Within PBEsol, orthorhombic N2 S1 Sn2 (No. 71) is found to have a lowest optical phonon at the zone centre (negative if imaginary) of 33.87 cm⁻¹.
NiCu2 (I4/mmm) was studied in LDA, where its lowest optical phonon at the zone centre (negative if imaginary) equals 170.3 cm⁻¹.
InGaAl2N4 (I-4) (at 7.5 GPa) was studied in PBEsol, where its lowest optical phonon at the zone centre (negative if imaginary) equals 175.2 cm⁻¹ and its mean electronic relative permittivity equals 5.539.
Within PBE, trigonal Al3 As2 Sb1 (No. 156) is found to have a lowest optical phonon at the zone centre (negative if imaginary) of 53.21 cm⁻¹.
Within rev-vdW-DF2, hexagonal ordered GaTe0.5Se0.5 (No. 186) is found to have a lowest optical phonon at the zone centre (negative if imaginary) of 20.88 cm⁻¹.
high quartz (SiO2) was studied in non-SCC DFTB (tight binding), where its lowest optical phonon at the zone centre (negative if imaginary) equals -50.40 cm⁻¹.
rhombohedral C4 Hf1 Ta2 W1 (No. 160) was studied in MACE-MPA-0 (machine-learned potential), where its lowest optical phonon at the zone centre (negative if imaginary) equals 60.61 cm⁻¹.
rhombohedral ordered In0.5Ga0.5Se0.5Te0.5 (No. 160) (+3% biaxial strain in the (0001) plane, other dimensions held) was studied in PBE+D3(BJ), where its lowest optical phonon at the zone centre (negative if imaginary) equals 39.72 cm⁻¹.
cubic Ca3 Cl3 P1 (No. 221) was studied in PBEsol, where its lowest optical phonon at the zone centre (negative if imaginary) equals 67.93 cm⁻¹, its mean electronic relative permittivity equals 4.633, its long-wavelength refractive index (mean over directions) equals 2.152 and its birefringence (extraordinary less ordinary index) equals 0.000.
cubic ordered GaSb0.75P0.25 (No. 215) (on the lattice of In4Sb3P) was studied in PBEsol, where its lowest optical phonon at the zone centre (negative if imaginary) equals 66.23 cm⁻¹.
cubic Bi1 K1 O6 Sn2 (No. 225) was studied in MACE-MPA-0 (machine-learned potential), where its lowest optical phonon at the zone centre (negative if imaginary) equals -253.1 cm⁻¹.
Within PET-OMAD-S (machine-learned potential), orthorhombic Pb8 Pd1 Zn1 (No. 21) is found to have a lowest optical phonon at the zone centre (negative if imaginary) of 24.69 cm⁻¹.
HgMgSeTe (R3m) (+2.25% shear strain between [11-20] and [0001]) was studied in CHGNet 0.3.0+D3(BJ) (machine-learned potential) (remark: doubtful: it relaxed to a cell whose proportions differ from the given one's by over 8%), where its lowest optical phonon at the zone centre (negative if imaginary) equals 15.90 cm⁻¹.
orthorhombic ordered AlP0.25As0.5Sb0.25 (No. 25) was studied in PET-OMAD-S (machine-learned potential), where its lowest optical phonon at the zone centre (negative if imaginary) equals 65.38 cm⁻¹.
rhombohedral ordered Ga0.5Al0.5As0.5Sb0.5 (No. 160) (+2.4% biaxial strain in the (0001) plane) was studied in PET-OMAD-S (machine-learned potential), where its lowest optical phonon at the zone centre (negative if imaginary) equals 54.47 cm⁻¹.
RuRhAl2 (P4/mmm) (-1% uniaxial strain along [110]) was studied in MACE-MPA-0 (machine-learned potential), where its lowest optical phonon at the zone centre (negative if imaginary) equals 135.1 cm⁻¹.
rhombohedral C5 Si4 Ta1 (No. 160) was studied in PET-OMat-S (machine-learned potential), where its lowest optical phonon at the zone centre (negative if imaginary) equals 78.48 cm⁻¹.
tetragonal C2 Ta1 W1 (No. 123) (+1.5% biaxial strain in the (001) plane, other dimensions held) was studied in PBEsol, where its lowest optical phonon at the zone centre (negative if imaginary) equals 109.3 cm⁻¹.
Within PBEsol, γ-CuTi-type TiAg (+1.5% uniaxial strain along [100]) is found to have a lowest optical phonon at the zone centre (negative if imaginary) of 98.53 cm⁻¹.
Within PBE, zinc-blende AlAs (F-43m) (+4.5% uniaxial strain along [001]) is found to have a lowest optical phonon at the zone centre (negative if imaginary) of 336.9 cm⁻¹ and a mean electronic relative permittivity of 9.826. Measurements on unstrained AlAs (sphalerite, F-43m) find an electronic permittivity of 8.16 (extrapolated to high frequency).
Within r2SCAN, tetragonal ordered Zr0.5Ti0.5PdSn (No. 115) is found to have a lowest optical phonon at the zone centre (negative if imaginary) of 101.4 cm⁻¹.
trigonal Cd1 Mn1 S2 (No. 156) was studied in PBEsol (remark: not the ground state), where its lowest optical phonon at the zone centre (negative if imaginary) equals 50.24 cm⁻¹.
A sheet of B1 P1 was studied in PBEsol, where its lowest optical phonon at the zone centre (negative if imaginary) equals 302.4 cm⁻¹.
A sheet of Se2 Ta1 was studied in PBE, where its lowest optical phonon at the zone centre (negative if imaginary) equals 138.3 cm⁻¹.